Simulation summary

We ran PBE+D3(BJ) on ordered Zn$_{0.5}$Hg$_{0.5}$Se$_{0.5}$Te$_{0.5}$ (R3m, no. 160) (remark: without LO-TO splitting) and found that its top zone-centre optical mode is 194 cm⁻¹.

When an atomically thin sheet of tin(II) oxide is calculated with LDA (remark: without LO-TO splitting), the top zone-centre optical mode is 538 cm⁻¹.

We ran MACE-MPA-0 (machine-learned potential) on Ti$_{2}$SnCN$_{2}$ (P3m1, no. 156) (remark: without LO-TO splitting) and found that its top zone-centre optical mode is 527 cm⁻¹.

We ran r2SCAN on indium metal (P6$_{3}$/mmc, no. 194) (remark: without LO-TO splitting) and found that its top zone-centre optical mode is 107 cm⁻¹.

When V$_{2}$MnCoAs$_{2}$ (R3m, no. 160) ((11$\bar{2}$0) plane strained biaxially by -3%) is calculated with PET-OMat-S (machine-learned potential) (remark: without LO-TO splitting), the top zone-centre optical mode is 351 cm⁻¹.

When a sheet of MoSe2 (on the lattice of MoS2) is calculated with PBE (remark: without LO-TO splitting), the top zone-centre optical mode is 352 cm⁻¹.

We ran PET-OMat-S (machine-learned potential) on TiCrC$_{2}$ (P4/mmm, no. 123) (remark: without LO-TO splitting) and found that its top zone-centre optical mode is 664 cm⁻¹.

We ran PET-OMAD-S (machine-learned potential) on In$_{3}$Sn (Cmmm, no. 65) ((010) plane strained biaxially by +0.75%) (remark: doubtful: it relaxed to a cell whose proportions differ from the given one's by over 8%; without LO-TO splitting) and found that its top zone-centre optical mode is 110 cm⁻¹.